Calculations on the recoil ejection of SiH3 from the surface of Si(111), with one H on each top Si atom, then modified (added H: 5.2 per nm²) (T = 0 K, supercell area 1.15 nm², one trajectory following a 3.931 eV outward normal recoil of the whole SiH3 species, with its Si atom 0.55 Å deeper than the topmost atom and 1 Si–Si bond to the surface) with r²SCAN molecular dynamics yield a kinetic energy of the SiH3 along the normal (at 10.56 fs) of 3.25 eV, a kinetic energy of the SiH3 along the normal (at 23.3 fs) of 2.19 eV, a kinetic energy of the SiH3 along the normal (at 38.7 fs) of 1.31 eV, a kinetic energy of the SiH3 along the normal (at 58.5 fs) of 0.69 eV and a kinetic energy of the SiH3 along the normal (at 87.1 fs) of 0.37 eV.